Computed values

## MAX-phase InNZr2
r2SCAN meta-GGA results
crystallographic density Dx: 7.40 g/cm^3
formation energy ΔEcp relative to the most competing phases: -18 meV atom⁻¹
atomisation energy per atom: 5.87 eV atom⁻¹
density of states at the Fermi level: 0.40 per eV per atom
experimental value: density = 7.53 g/cm³ (theoretical density from lattice parameters)

## Ce2PtSi3 (P6/mmm)
r2SCAN meta-GGA results
remark: the magnetic order is undecided
highest magnetic moment on any atom: 0.94 μB
net magnetization: 0.18 T
unsigned degree of spin polarisation at EF: 34 %
lowest energy among non-FM spin configurations, referenced to FM: 4 meV per magnetic atom

## CmNiAl2 (Cmcm, no. 63)
r2SCAN meta-GGA results
crystallographic density Dx: 8.23 g/cm^3
formation energy ΔEcp relative to the most competing phases: -15 meV atom⁻¹
atomisation energy per atom: 4.49 eV atom⁻¹
density of states at the Fermi level: 0.45 per eV per atom

## Be3Cl2O8S2 (I-4, no. 82)
HSE06 hybrid DFT results
calculated smallest direct gap: 8.32 eV
crystallographic density Dx: 2.31 g/cm^3
formation energy ΔEcp relative to the most competing phases: 34 meV atom⁻¹

## NaNi2F6 (P63/mcm)
r2SCAN+rVV10 results
net magnetic moment μ: 0.56 μB/atom

## WRe2Ni2Os (P21/m)
r2SCAN meta-GGA results
bulk modulus B0: 335 GPa

## Pa2USb2N3 (P4/nmm)
r2SCAN meta-GGA results
remark: the magnetic order is undecided
highest magnetic moment on any atom: 1.54 μB
net magnetization: 0.21 T
unsigned degree of spin polarisation at EF: 74 %
lowest energy among non-FM spin configurations, referenced to FM: 0.0 meV per magnetic atom

## BaYMn2O5 (P4/mmm)
DFT (PBE) results
crystallographic density Dx: 5.91 g/cm^3
formation energy ΔEcp relative to the most competing phases: 22 meV atom⁻¹
atomisation energy per atom: 5.70 eV atom⁻¹
density of states at the Fermi level: 0.09 per eV per atom